{"formula": "monoclinic Ca8Ni3Pt", "sg": "Pm", "xc": "HSE06", "calculated electronic band gap [eV]": 0.00}
{"formula": "CI4", "sg": "I-42m", "xc": "PBEsol+D3", "calculated electronic band gap [eV]": 1.00}
{"formula": "PbGe2SeTe2", "sg": "I4/mmm", "xc": "vdW-DF-cx", "calculated electronic band gap [eV]": 0.40}
{"formula": "rhombohedral CaAlSbS", "sg": "R3m", "xc": "HSEsol", "calculated electronic band gap [eV]": 1.97}
{"formula": "UCo2Si2", "sg": "Fmmm", "case": "+3% biaxial strain in the (001) plane", "xc": "PBEsol", "calculated electronic band gap [eV]": 0.00}
{"formula": "trigonal Al6Se5S", "sg": "P3m1", "case": "under 2 GPa pressure", "xc": "PBEsol+D3(BJ)", "calculated electronic band gap [eV]": 0.94}
{"formula": "cubic Ca2BiTaO6", "sg": "Fm-3m", "xc": "DD-r2SCANH", "calculated electronic band gap [eV]": 3.50}
{"formula": "Ta2Ni3PdAu2", "sg": "Ibam", "case": "Ibam order with 25% unlike pairs", "xc": "HSE06", "calculated electronic band gap [eV]": 0.00}
{"formula": "trigonal CsHgSbCl6", "sg": "P312", "xc": "HSE06", "calculated electronic band gap [eV]": 3.40}
{"formula": "hexagonal Na2AgCuTe2", "sg": "P-6m2", "xc": "r2SCAN50", "calculated electronic band gap [eV]": 3.67}
{"formula": "monoclinic PdSiSe3", "sg": "C2/m", "case": "uniaxially strained by +1% along [100]", "xc": "GW (G0W0@r2SCAN)", "calculated electronic band gap [eV]": 2.04}
{"formula": "Ti4IrRh3As4", "sg": "P-43m", "case": "on the lattice of Hf4IrRh3As4", "xc": "HSE06", "calculated electronic band gap [eV]": 1.47}